Computed values

Task: estimate the PBEsol result for the (100) face of Ni2GaSb [Pmn21] (7.3 Å film).
Answer: E_surf 1.36 J/m2

Q: What does PBEsol give for a neutral O vacancy (next to 1 Ge) in Hf2GeSiO8 [I-4] (24-atom cell)?
A: The largest atomic shift in the host crystal is 0.346 Å.

Task: estimate the PBE+D3(BJ) result for SeS2 [C2].
Answer: length of lattice vector c 4.660 Å, mass density 3.342 g/cc, mean NN distance 2.134 Å, mean Se–neighbor distance (2 nearest neighbors) 2.269 Å and mean S–neighbor distance (2 nearest neighbors) 2.168 Å

Q: What does PBE give for a substitutional arsenic impurity at the antimony site in NaSb3F10 [P63] (1 in 6)?
A: The length of lattice vector a is 8.399 Å, the length of lattice vector c is 8.138 Å, the ⟨d⟩ from the doped site to its 3 NNs is 1.790 Å and the relative change in volume per atom is 0.578 %.

Task: estimate the PBE result for the (110) face of W5Re2 [C2/m] (12.9 Å film).
Answer: E_vac − EF 4.66 eV

Task: estimate the r2SCAN+rVV10 result for the (010) face of AgGaSSe [Cc] (12.3 Å film) (remark: doubtful: it includes the strain energy of another functional's geometry).
Answer: E_surf 0.51 J/m2

Task: estimate the PBEsol result for Ni3Zn2Sn2 [C2/m].
Answer: length of lattice vector a 11.83 Å, unit-cell edge length b 3.984 Å, length of lattice vector c 4.890 Å, mass density 8.142 g/cc, mean NN distance 2.461 Å and β (conventional cell) 105.6 °

Task: estimate the LDA result for the (100) surface of In2AlAs3 [I-4m2] (4.3 Å film).
Answer: IP 5.40 eV